First-principles data

RhTa₂ (space group I4/mcm) (at the lattice parameters of Ta₂Co) was studied in vdW-DF-C09, where its DOS near EF (about ±0.2 eV) equals 0.597 states/eV per atom.
Within HSE12, SnTe₂ (space group R3̄m) (at the lattice parameters of TiTe₂) is found to have a DOS near EF (about ±0.2 eV) of 0.469 states/eV per atom and a ⟨vF⟩ of 7.561 10⁵ m/s.
Within DFT (LDA), B19 IrMo (space group Pmma) (+2% biaxial strain parallel to (001), zero out-of-plane strain) is found to have a DOS near EF (about ±0.2 eV) of 0.694 states/eV per atom and a ⟨vF⟩ of 5.597 10⁵ m/s.
VSi₂ (space group Fddd) ((100)-plane biaxial strain: -0.5%) was studied in r2SCAN+rVV10, where its DOS near EF (about ±0.2 eV) equals 0.427 states/eV per atom, its E(ε) − E(0) equals 0.879 meV atom⁻¹ and its average in-plane normal stress (+ tensile, − compressive) equals -2.348 GPa.